Computed values

[r²SCAN+D3(BJ)] Cd2OSe (P3m1), at 1 GPa: average volume per atom = 21.5 Å3/atom
[r2SCAN meta-GGA] SrCaAuSb (F-43m), on the lattice of SrCaAuBi: calculated smallest valence-to-conduction band gap at the same k-point = 0.799 eV